First-principles data

Within r2SCAN+U+rVV10, C<sub>6</sub>H<sub>18</sub>Mn<sub>2</sub>O<sub>16</sub> in P-1 is found to have an other spins edge below the valence band top of 1.48 eV and an other spins edge above the conduction band bottom of 0.00 eV.
Within r2SCAN+rVV10, Yb(IO3)3·2H2O in P-1 is found to have an other spins edge below the valence band top of 0.06 eV and an other spins edge above the conduction band bottom of 3.05 eV.
Within r2SCAN+U, PuSr<sub>2</sub>Cl<sub>8</sub> in C2/m is found to have an other spins edge below the valence band top of 0.09 eV and an other spins edge above the conduction band bottom of 1.04 eV.
VTl<sub>2</sub>LiCl<sub>5</sub> in Cmc2<sub>1</sub> was studied in r2SCAN+U+rVV10, where its other spins edge below the valence band top equals 1.05 eV and its other spins edge above the conduction band bottom equals 0.00 eV.
Within r²SCAN, MnBi<sub>2</sub>Na<sub>3</sub>S<sub>6</sub> in C2/m is found to have an other spins edge below the valence band top of 0.14 eV and an other spins edge above the conduction band bottom of 1.85 eV.
AmK<sub>3</sub>F<sub>8</sub> in I4/mmm was studied in r²SCAN, where its other spins edge below the valence band top equals 0.63 eV and its other spins edge above the conduction band bottom equals 1.39 eV.
Within r2SCAN+U, PuAl<sub>2</sub>Ba<sub>3</sub>O<sub>8</sub> in P-3m1 is found to have an other spins edge below the valence band top of 0.28 eV and an other spins edge above the conduction band bottom of 1.09 eV.
Y2NiAlO6 in P21/c was studied in r2SCAN+U, where its other spins edge below the valence band top equals 0.45 eV and its other spins edge above the conduction band bottom equals 1.65 eV.
Within r2SCAN+U, FeTi<sub>4</sub>P<sub>6</sub>O<sub>24</sub> in C2 is found to have an other spins edge below the valence band top of 0.77 eV and an other spins edge above the conduction band bottom of 0.01 eV.
Within r2SCAN+U, MoCsF<sub>6</sub> in Immm is found to have an other spins edge below the valence band top of 2.99 eV and an other spins edge above the conduction band bottom of 0.53 eV.
PbMnSe<sub>2</sub>O<sub>8</sub> in R32 was studied in r2SCAN+U, where its other spins edge below the valence band top equals 0.94 eV and its other spins edge above the conduction band bottom equals 0.23 eV.
Within r2SCAN+rVV10, K2BiPuSe4 in P2/m is found to have an other spins edge below the valence band top of 1.03 eV and an other spins edge above the conduction band bottom of 0.37 eV.